DFT results

- In4Te2SeS (Fmm2): PET-OMAD-S (machine-learned potential) softest optical mode frequency at q = 0 (negative if unstable) -27.67 cm⁻¹
- A15 trimolybdenum silicide: DFT-PBEsol B$_0$ 268 GPa